Computed values

According to r2SCAN, BaBeGeO4 (space group No. 173) has a calculated band gap of 4.7 eV.

At the DD-RSH-CAM level, α-Mg2P2O7 (space group P21/c) shows a calculated smallest vertical gap relative to the band gap Eg, both from DD-RSH-CAM of 0.05 eV.

At the G0W0 with spin-orbit coupling level, CdHg3K8Te4 (space group No. 221) shows a calculated band gap of 2.1 eV.

According to r2SCAN+rVV10, Ce2GdRb8S12Ta (space group No. 5) has a bulk elastic modulus of 37 GPa.

At the r2SCAN level, Ba2CuO5P (space group No. 57) shows a shear modulus of 26 GPa and an elastic modulus of 68 GPa.

According to r2SCAN+rVV10, ordered Bi2Te1.5S1.5(0001) surface (space group No. 160) has a surface energy γ of 0.2 J m⁻².

According to HSE06, LuGaO3 (space group P63cm) has a calculated band gap of 4.6 eV.

According to PBEsol, ordered W1.5Mo0.5N3 (space group No. 193) has a calculated band gap of 0.0 eV.

At the r2SCAN level, MnGe (space group P63/mmc) shows a shear modulus of 40 GPa and an elastic modulus of 105 GPa.

At the PBEsol level, Ge2ScTe2 (space group No. 166) shows a total magnetic moment per atom of 0.0 μ_B/atom.

At the r2SCAN level, Al3GeSe2 (space group No. 157) shows a cell volume per atom of 24 Å^3/atom.

At the r2SCAN level, LiSiC (space group P-3m1) shows a heat of formation of -0.1 eV per atom.

At the r2SCAN level, the (010) surface of NiPt2Si6 (space group Immm) (no spin) shows a surface energy γ of 0.9 J m⁻².

At the r2SCAN level, I2Mg3Se2 (space group No. 166) shows a total magnetic moment per atom of 0.0 μ_B/atom.

At the r2SCAN, harmonic level, Al4C4Th (space group No. 87) shows a r2SCAN wavenumber of the lowest Γ-point optical phonon (negative when imaginary) of -21 cm^-1, a max. phonon frequency at q = 0 (r2SCAN, without NAC) of 811 cm^-1, a lowest r2SCAN phonon frequency at zone-boundary points q = G/2 (negative if imaginary) of -28 cm^-1, a max. imag. phonon freq. (r2SCAN, listed as negative, 0 if none) of -28 cm^-1 and a max. phonon freq. (r2SCAN) of 821 cm^-1.

According to r2SCAN, HP3Si2 (space group No. 9) has a heat of formation of -0.1 eV per atom.

At the r2SCAN level, the (100) surface of NiZnP (space group F-43m) (no spin) shows a surface energy γ of 1.0 J m⁻².

According to the study of doping limits (r2SCAN, against HSE06's band edges), Lu2O2Se (space group No. 164) has a p-type dopability limit above the valence band edge of -0.65 eV and an n-type Fermi-level limit below EC of -0.65 eV.

According to r2SCAN+U, Ba2Mn3O12Rb2Te (space group No. 164) has a largest atomic magnetic moment of 2.54 μB, a magnetization of 0.00 T and a magnetic energy difference ΔE = E_other − EFM (lowest-energy other order) of -99 meV per magnetic atom.

According to r2SCAN, PaRu3 (space group Pm-3m) has a shear modulus of 82 GPa and an elastic modulus of 221 GPa.

According to r2SCAN, AlP (space group No. 223) has a heat of formation of -0.5 eV per atom. In experiments on AlP (F-43m), the formation enthalpy is -166.5 kJ/mol, or -0.8628 eV/atom (single crystal, 298 K).

According to r2SCAN+U, As4Co3Mg3O16 (space group No. 14) has a largest atomic magnetic moment of 2.56 μB, a magnetization of 0.00 T and a magnetic energy difference ΔE = E_other − EFM (lowest-energy other order) of -6 meV per magnetic atom.

According to PBEsol, LaNi4 (space group R-3m) has a calculated band gap of 0.0 eV.

At the r2SCAN level, CoNiSn3 (space group P-3m1) shows a heat of formation of 0.0 eV per atom.